[DFT-PBEsol] 27R-SiC (space group R3m), +1.2% biaxial strain in the (0001) plane: hole mass (harmonic mean over directions) = 0.618 m_e, energy relative to the unstrained cell = 5.350 meV/atom, mean in-plane stress, positive in tension = 6.821 GPa [measured: unstrained SiC (6H, P63mc): hole mass 1 m_e (single overall value)]
[DFT-PBEsol] W4GeSi7 (space group Amm2, No. 38), at 8 GPa: density of states within about 0.4 eV of the Fermi level = 0.127 states/eV per atom
[DFT-PBEsol] HfTiO4 (space group P21/m): lattice constant a = 5.605 Å, lattice constant b = 3.339 Å, lattice constant c = 7.180 Å, density = 7.634 g/cm³, mean distance to the nearest neighbour = 1.970 Å, β of the conventional cell = 110.0 ° [measured: HfTiO4 (Pbcn): density 7.21 g/cm³]
[DFT-HSE06] WSeTe (space group P63mc, No. 186), biaxially strained by -2.25% in the (0001) plane, cell otherwise fixed: calculated smallest direct gap = 1.766 eV
[PET-OMat-S+D3(BJ) (machine-learned potential)] BiSbSe3 (space group C2/m): bulk modulus = 38 GPa
[DFT-r2SCAN] B-Ta2O5 (space group C2/c), at 4 GPa: longest distance from Ta to its first shell of neighbours = 2.141 Å, change in volume = -2.913 %
[DFT-PBEsol] CsRbCl2 (space group P-3m1, No. 164), +1% biaxial strain parallel to (0001): lattice constant a = 4.670 Å, lattice constant c = 8.123 Å, density = 3.131 g/cm³, mean distance to the nearest neighbour = 3.344 Å, shortest distance from Rb to its first shell of neighbours = 3.312 Å, longest distance from Rb to its first shell of neighbours = 3.312 Å
[revPBE] NiSb3 (space group Im-3, No. 204), fixed RhSb3 cell: calculated band gap = 0.00 eV
[revPBE+D3(BJ)] Ca4NSbBr2 (space group I-4m2, No. 119), at 3 GPa (remark: doubtful): hole mass (harmonic mean over directions) = 0.846 m_e
[DFT-PBEsol] Ag2CuSn (space group Pmn21, No. 31), at 8 GPa: calculated band gap = 0.00 eV
[DFT-PBE] ferric oxide (space group R-3c, No. 167), -1% uniaxial deformation along [0001]: calculated band gap = 0.00 eV [measured: unstrained Fe2O3 (R-3c): band gap 2.1 eV (300 K)]
[r²SCAN+D3(BJ)] Li2AgBi (space group Fm-3m, No. 225): density of states within about 0.2 eV of the Fermi level = 0.269 states/eV per atom, mean Fermi velocity = 7.212 10⁵ m/s